{"formula": "YKI4", "sg": "C2/m", "xc": "r2SCAN+rVV10", "E_form [eV per atom]": -1.61}
{"formula": "WSb2O6", "sg": "P21", "xc": "r²SCAN", "E_form [eV per atom]": -1.83}
{"formula": "Pt2Ba3As4", "sg": "C2/m", "xc": "r2SCAN+rVV10", "E_form [eV per atom]": -1.10}
{"formula": "disodium molybdate", "sg": "Fddd", "xc": "r²SCAN", "E_form [eV per atom]": -2.20, "observed": "Na2MoO4 (Fd-3m): formation enthalpy -368 kcal/mol (298 K)"}
{"formula": "HfY2Rb2S6", "sg": "C2/m", "xc": "r2SCAN+rVV10", "E_form [eV per atom]": -2.09}
{"formula": "AlInPt4Y2", "sg": "P-3m1", "xc": "r²SCAN", "E_form [eV per atom]": -1.15}
{"formula": "SnPtMg2", "sg": "P63/mmc", "xc": "r²SCAN", "E_form [eV per atom]": -0.60}
{"formula": "InPtLa", "sg": "P-62m", "xc": "r²SCAN", "E_form [eV per atom]": -1.10}
{"formula": "Pu2ThO6", "sg": "P-3m1", "xc": "r²SCAN", "E_form [eV per atom]": -3.77}
{"formula": "ZnCeSi", "sg": "P-6m2", "xc": "r²SCAN", "E_form [eV per atom]": -0.66}
{"formula": "Cs3NaZn2Sn2", "sg": "Pm", "xc": "r²SCAN", "E_form [eV per atom]": -0.21}
{"formula": "Pd9YLa2", "sg": "P4/mmm", "xc": "r²SCAN", "E_form [eV per atom]": -0.84}
{"formula": "MgHfV2O6", "sg": "P1", "xc": "r2SCAN+U", "E_form [eV per atom]": -2.99}
{"formula": "Rh4TaHf5", "sg": "P4/mmm", "xc": "r²SCAN", "E_form [eV per atom]": -0.71}
{"formula": "Li3NdTm2Se6", "sg": "C2/m", "xc": "r²SCAN", "E_form [eV per atom]": -1.94}
{"formula": "2H-CrS2", "sg": "P63/mmc", "xc": "r2SCAN+rVV10", "E_form [eV per atom]": -0.71}